First-principles data

Crystal	Symmetry	Theory	Result
Ag₃GaMg₆	P2₁/m	r2SCAN	main component V_zz of the EFG tensor at Ga 1.19 ×10²¹ V/m²; Ga quadrupolar asymmetry parameter η_Q 0.35; magnitude of the Ga quadrupole coupling constant 4.92 MHz; highest nuclear quadrupole resonance frequency of gallium 2.51 MHz
ScMnB4	Pbam	r2SCAN	d_NN(B–B) 1.71 Å; nearest-neighbour bond length d(Mn–B) 2.16 Å; nearest-neighbour bond length d(Sc–B) 2.47 Å
AsKPdRb	Ama2	r²SCAN+rVV10	heat of formation -0.46 eV atom⁻¹
CaGaRh₂Y	Imm2	r2SCAN	mean atomic volume 20.1 Å3/atom
CdCsRbSn	P2₁/m	r2SCAN	E above hull 0.0 meV atom⁻¹; cohesive energy per atom 1.73 eV atom⁻¹; mass density 4.21 g/cm^3; formation energy with SOC -0.291 eV atom⁻¹
Ni₅Sr	P6/mmm	r2SCAN	d_NN(Ni–Ni) 2.42 Å; nearest-neighbour bond length d(Sr–Ni) 2.90 Å
MnN₃Sr₂	Cmce	r2SCAN	stiffness matrix element C44 42.4 GPa; stiffness matrix element C55 51.0 GPa; stiffness matrix element C66 28.2 GPa
Ge₃Zr₅	I4/mcm	r2SCAN	interband imaginary permittivity ε″ at 3 eV 13; interband imaginary permittivity ε″ at 5 eV 12
FeH₄Pu	Cmcm	r2SCAN	calculated E_g^SOC 0.00 eV
Cs₂O₁₂PaTe₃	R3̄m	r2SCAN	calculated VBM–CBM gap 0.00 eV
Mn₂N₆Sr₅	C2/c	r2SCAN	mean atomic volume 17.0 Å3/atom
Sc9In3O2	P-3m1	r2SCAN	ρλ along the worst axis 44.2 ×10⁻¹⁶ Ω m²; transport spin polarization P_t 16 %